{"formula": "hydroxylated wurtzite ZnO(0001), with 5.6 bridging OH per nm²", "case": "surface O atom (bonded to H and Zn, and to Al of the adsorbate; 0.7 Å above the adsorbate-free surface's top heavy atom) beside reacted AlMe3 (split into C2H6Al (on O) and CH3 (on Zn)), coverage 0.92 per nm²", "xc": "PBEsol ΔSCF on r²SCAN+rVV10 geometries", "remark": "its lab check passed, but had no case like this; the slab has an unscreened polarization field; the slab's own field lowers the top's lines by roughly 0.2 eV against the substrate's; other products may be lower", "O 1s core ionization energy (relative to the vacuum level of the surface with no adsorbate, calibrated using one experimental peak) [eV]": 535.25, "XPS chemical shift of O 1s from the substrate component [eV]": 1.72}
{"formula": "gas-phase oxidative addition Ru(PhEt) + CH4 → RuH(PhEt)(CH3)", "case": "PhEt: ethylbenzene", "xc": "PBE0-D3(BJ)//ωB97X-D3(BJ) (ωB97X-V for some structures)", "remark": "the same calculation in ωB97M-V missed its lab check on transition metals' reaction enthalpies", "ΔH of reaction at 298 K [kJ/mol]": -77.3}
{"formula": "monoclinic zirconia", "sg": "P2₁/c", "case": "Si–Si complex (Si_Zr–Si_Zr), charge +1, C1 symmetry, local vibrational mode: the highest of 3, mainly a stretch of O-Si", "xc": "r2SCAN", "remark": "its lab check passed, but had no case like this", "vibrational frequency in the harmonic approximation [cm⁻¹]": 920, "harmonic vibrational frequency (72-site supercell, single k-point) [cm⁻¹]": 916, "harmonic frequency with ³⁰Si replacing ²⁸Si at both Si sites of the defect [cm⁻¹]": 910, "harmonic LVM frequency with one ¹⁶O located 1.64 Å from the defect Si replaced by ¹⁸O [cm⁻¹]": 899}
{"formula": "dissociation of Al(CH₃)₃* into Al(CH₃)₂* and CH₃* on the Al-terminated Al₃Ta(110) slab precovered by N(CH₃)₂ at 3.6 per nm²", "case": "lateral cell area: 1.4 nm²", "xc": "harmonic transition-state theory on r²SCAN+rVV10//rev-vdW-DF2", "remark": "the same calculation in rev-vdW-DF2 missed its lab check on clean surfaces' barriers; the saddle has no imaginary mode on a rigid slab; the layer rearranges into a higher form than its reference, and a lower one may exist; the barrier may be too low, as DFT didn't follow the whole path; the saddle is mainly another motion than the bond's breaking", "log10 of the reactive sticking probability at 300 °C, assuming no blocking by the layer": -8.6}
{"formula": "cubic AlSc", "sg": "Pm3̄m", "case": "vacancy-mediated migration of Bi, Bi substituting for Sc together with an Sc vacancy as the initial state, whose lowest-energy solute-vacancy complex places Bi on an Al site", "xc": "PBEsol on r²SCAN geometries", "remark": "not checked against measurements; the whole cell distorts, so it may depend on the cell's size; an upper bound; activation energies built on it missed their lab check", "3D migration barrier [eV]": 1.61, "highest saddle-point energy for solute jumps, relative to the most stable solute–vacancy pair [eV]": 1.53}
{"formula": "Si(100)-(2×1), with one I on each dimer atom", "case": "etch step (*Si)2(*SiI)SiI → the surface without it + SiI2(g) (SiI2 leaving, with its neighbour's I), 1.18 nm² cell", "xc": "rev-vdW-DF2//r²SCAN+rVV10", "remark": "r2SCAN+rVV10 missed its lab check on barriers; for the first to leave a perfect terrace; includes the strain of a crowded layer; the product is barely a minimum; the saddle may be that of another motion", "backward barrier from the adsorbed product state [eV]": 0.02}
{"formula": "shorted Hf₀.₅Zr₀.₅O₂-based FeCAP (Pca21 phase, (001) orientation) with CoSi₂(001) electrodes terminated by silicon", "case": "8 cation planes thick, ordered alloy, fluorite-type CoSi2 strained to fit the film, abrupt single-domain model, polarization counted from cubic fluorite, with 1 O added for each outermost cation at its top interface, polarized away from the top interface, planes counted from the interface that the polarization points away from", "xc": "r²SCAN+rVV10", "remark": "not checked against measurements; the electrode is strained by up to 5.1%", "Fermi-level density of states of cation layer 1 [per eV per cation]": 0.015, "Fermi-level density of states of cation layer 2 [per eV per cation]": 0.0010, "Fermi-level density of states of cation layer 3 [per eV per cation]": 9.3e-05, "Fermi-level density of states of cation layer 4 [per eV per cation]": 1.3e-05, "Fermi-level density of states of cation layer 5 [per eV per cation]": 2.1e-05, "Fermi-level density of states of cation layer 6 [per eV per cation]": 0.00026}
{"formula": "reaction Ru(EtCp)2(g) + 1/2 [Al(N(CH3)2)3]2(g) → RuAl(s) + 2 cyclo[C(CHCH3)CHCHCHCH](g) + 3 CH3NCH2(g) + 5/2 H2(g)", "xc": "RPBE//rev-vdW-DF2", "remark": "this method missed its lab check, putting depositions too far uphill", "E_elec(products) − E_elec(reactants) [eV]": 4.73, "reaction free energy ΔG(T = 200 °C, p_i = 1 bar for each gas) [eV]": -0.75, "reaction free energy ΔG(T = 300 °C, p_i = 1 bar for each gas) [eV]": -1.71, "reaction free energy ΔG(T = 400 °C, p_i = 1 bar for each gas) [eV]": -2.68}
{"formula": "c-boron nitride", "case": "vanadium substituting for B, total magnetization (μB): 2 for q = 0, 3 for q = -1", "xc": "HSE06", "remark": "such barriers missed their lab check, and real ones can be far lower", "classical electron capture barrier at charge 0 from the configuration coordinate diagram [eV]": 0.01, "non-radiative electron-capture barrier by Marcus theory, starting from charge state 0 [eV]": 0.01}
{"formula": "α-alumina", "sg": "R3̄c", "case": "Hf–vacancy complex (Hf_Al–V_O), charge 0, spin 1/2, about C1 symmetry, nucleus: Al with 5 O at 1.81 to 2.02 Å, 2.69 Å from the atom with the most spin", "xc": "HSE06", "remark": "the isotropic part lacks core polarization", "isotropic hyperfine parameter a for ²⁷Al [MHz]": 193, "²⁷Al dipolar hyperfine coupling b (A_∥ = a_iso + 2b) [MHz]": 14.9}
{"formula": "intermediate in the aqueous oxidation of the Ge-Si bond of Ge(OH)-Si at a corner of a ten-atom cage cut from silicon and capped with H, as on a (111) face, with Si elsewhere (a cluster model of SiGe) by peracetic acid", "case": "3 further explicit waters, etchant at 1 mol/L, multistep oxidation; at this point: with the bond whole", "xc": "B3LYP-D4/C-PCM", "Ge–Si(leaving group) distance [angstrom]": 2.408}
{"formula": "(0001) face of beta-Si₃N₄ bearing 6.0 NH₂ and 6.0 NH species per square nanometre", "case": "C atom (in C4H8O; bonded to 2 H and 2 C; one of 2 alike) of reacted butanal (turned into C4H10NO (with NH2 from the slab, on Si)), surface coverage 0.67 nm⁻²", "xc": "HSE06 ΔSCF on r²SCAN+rVV10 geometries", "remark": "not checked against measurements; other products may be lower", "core-level C 1s binding-energy shift (relative to C bonded to 2 H and 2 C in gaseous butanal, a mean over 2 such atoms) [eV]": -1.72}
{"formula": "decomposition of surface-bound SiH₄ to surface-bound SiH₃ and H on Ir(211) with 3.7 coadsorbed Si atoms per nm²", "case": "lateral cell area: 1.09 nm²", "xc": "RPBE//rev-vdW-DF2", "remark": "no saddle was found on the path; a reactant or product has no intact minimum; further bonds break past the saddle", "E_a,app along the proposed path (gas-phase reactant as reference) [eV]": 0.09}
{"formula": "reaction dmap* → CH3N(CH2)CH2CH(CH3)O* + H* on Al/Cu-terminated θ-CuAl2(101)", "case": "dmap: 1-dimethylamino-2-propoxide", "xc": "harmonic transition-state theory on RPBE//rev-vdW-DF2", "remark": "the surface itself rearranges", "common logarithm of the rate constant of the back reaction in s⁻¹ per site, at 300 °C and unit coverages": 1.9}
{"formula": "HZO", "sg": "Pc", "case": "La–N complex (La_Hf–N_O), ordered phase of the alloy, minimum-energy defect configuration at each q", "xc": "HSE06", "remark": "not checked against measurements", "(2+/0) transition level above the valence band [eV]": 1.94, "pressure dependence of the (+2/0) level above E_V, d(E_T − E_V)/dP [meV/GPa]": -10, "pressure coefficient of E_C − ε(+2/0) [meV/GPa]": 21}
{"formula": "Cp loss from adsorbed molybdenocene dihydride, MoH2Cp2* → MoH2(Cp)* + (Cp)*, on O-precovered Mo(110) (6.8 O per nm²)", "case": "lateral cell area: 1.75 nm²", "xc": "harmonic transition-state theory on rev-vdW-DF2", "remark": "this method missed its lab check on clean surfaces' barriers; an adsorbate's ring lies on the surface, and has nearly left its metal; may be too fast, as any rise to the separated fragments isn't counted", "base-10 logarithm of the forward reaction rate constant in s⁻¹ at 200 °C": 9.9, "base-10 logarithm of the forward reaction rate constant in s⁻¹ at 300 °C": 10.5, "base-10 logarithm of the forward reaction rate constant in s⁻¹ at 400 °C": 10.9}
{"formula": "H-covered Ge(001)-2×1", "case": "reaction H* + H* → H2(g) (recombinative desorption) at neighbouring atoms of two dimers in one row (Ge-H and Si-H), 2.56 nm² cell", "xc": "rev-vdW-DF2//r²SCAN+rVV10", "remark": "r2SCAN+rVV10 missed its lab check on barriers", "energy barrier [eV]": 1.64, "backward barrier from the adsorbed products [eV]": -0.07, "energetic span δE, max(E_j − E_i) with state j after state i, desorption included [eV]": 1.78}
{"formula": "adsorbate-free Al (111) facet", "case": "C atom (in C2H6Al; bonded to 3 H and Al; one of 2 alike) of the adsorbed product of the step AlMe3 → AlMe2* + Me*, surface coverage 0.91 nm⁻²", "xc": "r²SCAN ΔSCF on r²SCAN+rVV10 geometries", "remark": "its lab check passed, but had no case like this; the product may have lower forms", "C 1s core-level binding energy (CLBE, Fermi-level reference, aligned to one measured peak) [eV]": 283.33}
{"formula": "gas-phase dissociative ionization e⁻ + SiEt3Cl → SiEt3 + Cl⁺ + 2 e⁻", "xc": "CCSD(T)//ωB97X-D3(BJ)", "remark": "not checked against measurements", "thermochemical reaction threshold ΔE(0 K) [eV]": 17.96}
{"formula": "clean AlN(10-10)", "case": "reaction NH3(g) → NH2* + H* (dissociative adsorption; NH2 goes to the Al atom and H to the N atom) at two top atoms that face each other across a trough (bare Al and bare N), 1.23 nm² cell", "xc": "r²SCAN+rVV10", "remark": "not checked against measurements", "reactant adsorption energy (negative if bound) [eV]": -1.95, "reaction energy relative to the separated reactants [eV]": -2.08}
{"formula": "γ-InSe (R3m) with 6.25 at.% of the Se sublattice occupied by P (1.1×10^21 cm^-3)", "case": "bulk layered crystal, periodic array of neutral dopants, site beside 3 In (in its layer's lower half, along z), at the undoped r2SCAN+rVV10 lattice, site symmetry 3m", "xc": "r²SCAN+rVV10", "remark": "not checked against measurements; another form is close in energy, and other methods may prefer it", "mean bond distance between the phosphorus atom and its first neighbours [angstrom]": 2.505, "off-centre displacement of phosphorus [angstrom]": 0.02, "average nearest-neighbor distance of the replaced atom in the undoped crystal [angstrom]": 2.645, "mean Δa/a_0 (free cell) [%]": -0.378, "(c − c₀)/c₀ expected on cell optimisation [%]": -2.150, "lattice strain perpendicular to the c axis upon cell relaxation [%]": 0.508}
{"formula": "the reaction AlH2(dmap)* → AlH2* + dmap* on Al-terminated Ni2Al3(10-11)", "case": "dmap: 1-dimethylamino-2-propoxide", "xc": "RPBE//rev-vdW-DF2", "remark": "this method puts whole depositions too far uphill", "ΔE_rxn (species adsorbed separately) [eV]": 0.21}
{"formula": "anatase TiO₂:Sn (I41/amd) with Sn_Ti on 3.12% of Ti sites, 9.1×10²⁰ cm⁻³", "case": "non-SOC calculation, ordered array of neutral impurities, host at its undoped r2SCAN lattice constants", "xc": "r2SCAN", "remark": "the same calculation in HSE06 missed its lab check", "calculated E_g(doped) − E_g(undoped), taken between host-like band edges [eV]": 0.052}
{"formula": "polar orthorhombic (Pca21) ZrO₂ with La on 6.25% of the cation sites and compensating vacancies on 1.56% of the O sites", "case": "0% biaxially strained (111) film, disorder represented by a single Zr₃₀La₂O₆₃ SQS, concerted polarization flip via Pbcm as the oxygens pass between cations from one side of their plane to the other", "xc": "r2SCAN", "remark": "the same calculation in r2SCAN+rVV10 missed its lab check; real films switch at far lower fields", "forward intrinsic coercive field (maximum-slope estimate from the switching path) [MV/cm]": 15.2, "intrinsic E_c from the steepest slope of the path (backward) [MV/cm]": 14.5}